We ran MACE-MPA-0 (machine-learned potential) on intermetallic Mo5Re (space group C2/m) and found that its formation energy is 0.02 eV/atom.
When intermetallic PtAg5 (space group C2/m) is calculated with optPBE-vdW, the formation energy is -0.01 eV/atom.
We ran HSE06 on Cs2NaZnF6 (space group Fm-3m) and found that its formation energy is -2.37 eV/atom.
We ran rSCAN on AlGeP (space group P3m1) and found that its formation energy is -0.45 eV/atom.
When intermetallic Ag2In3Bi (space group Fmm2) is calculated with r²SCAN, the formation energy is 0.02 eV/atom.
We ran HSE06 on La4ScGa3O12 (space group P-1) and found that its formation energy is -3.02 eV/atom.
When the indium gallium aluminum nitride In2GaAl5N8 (space group Cm) is calculated with PBEsol, the formation energy is -0.93 eV/atom.
We ran PBEsol on intermetallic V5RhGa2 (space group P-4m2) and found that its formation energy is -0.37 eV/atom.
We ran PBEsol on FeAlGe (space group P42/mmc) and found that its formation energy is -0.22 eV/atom.
We ran SevenNet-0 (machine-learned potential) on intermetallic Fe7Pd (space group I4/mmm) and found that its formation energy is -0.03 eV/atom.
When NbMoS4 (space group P-3m1) is calculated with rev-vdW-DF2, the formation energy is -1.11 eV/atom.
When the gallium scandium aluminum nitride GaScAl2N4 (space group I-4m2) is calculated with MACE-MPA-0 (machine-learned potential), the formation energy is -1.02 eV/atom.
We ran PET-MAD-S 1.6 (machine-learned potential) on Ag3Cu5 (space group Cm) and found that its formation energy is 0.11 eV/atom.
We ran AM05 on Pt6GeSi2 (space group Cmmm) (remark: doubtful: it includes the strain energy of another functional's geometry) and found that its formation energy is -0.56 eV/atom.
We ran r²SCAN on the titanium gallium carbide Ti2GaC (space group R3m) and found that its formation energy is -0.85 eV/atom.
When the cesium lead bromide Cs2PbBr4 (space group C2/m) is calculated with HSE06, the formation energy is -1.60 eV/atom.
We ran RPA@r²SCAN on zinc-blende HgO (remark: doubtful: it includes the strain energy of another functional's geometry) and found that its formation energy is -0.24 eV/atom. As measured, HgO (Pnma) has a formation enthalpy of -21.62 kcal/mol, or -0.4688 eV/atom (yellow form).
When Sb4SSe5 (space group C2/m) is calculated with PET-OMat-S (machine-learned potential), the formation energy is -0.20 eV/atom.
When the zinc telluride ZnTe (space group P6422) is calculated with vdW-DF2, the formation energy is -0.36 eV/atom. Measurements on ZnTe (zincblende, F-43m) find a formation enthalpy of -119.2 kJ/mol, or -0.6177 eV/atom (298 K).
We ran PBEsol+D3(BJ) on the gallium aluminum antimonide GaAl2Sb3 (space group P63mc) (remark: doubtful: it includes the strain energy of another functional's geometry) and found that its formation energy is -0.03 eV/atom.
When In2GaAs3 (space group C2/m) is calculated with PET-OMat-S (machine-learned potential), the formation energy is -0.03 eV/atom.
We ran HSE06 on the strontium yttrium fluoride SrYF5 (space group Immm) and found that its formation energy is -4.17 eV/atom.
We ran PBEsol on MnInF6 (space group R-3m) and found that its formation energy is -2.17 eV/atom.
We ran HSE06 on intermetallic BaCaPb (space group P4/nmm) and found that its formation energy is -0.71 eV/atom.
When intermetallic Lu4FeZn3 (space group P4/mmm) is calculated with r²SCAN, the formation energy is -0.22 eV/atom.
When TaMo2O8 (space group C2/m) is calculated with LDA (remark: doubtful: it includes the strain energy of another functional's geometry), the formation energy is -2.53 eV/atom.
When Pb2SeTe (space group Pmn21) is calculated with r²SCAN (remark: doubtful: it includes the strain energy of another functional's geometry), the formation energy is -0.57 eV/atom.
When Sr2NiO3F (space group P4/nmm) is calculated with r²SCAN+rVV10, the formation energy is -2.68 eV/atom.
We ran r²SCAN+rVV10 on the manganese zirconium oxide MnZr3O (space group Cmcm) and found that its formation energy is -1.21 eV/atom.
When CdHg7S6Se2 (space group P3m1) is calculated with LDA (remark: doubtful: it includes the strain energy of another functional's geometry), the formation energy is -0.30 eV/atom.
We ran PET-MAD-S 1.6 (machine-learned potential) on intermetallic Y2ZnIn (space group Fm-3m) and found that its formation energy is -0.52 eV/atom.
When the gallium aluminum phosphide GaAlP2 (space group P3m1) is calculated with WC, the formation energy is -0.50 eV/atom.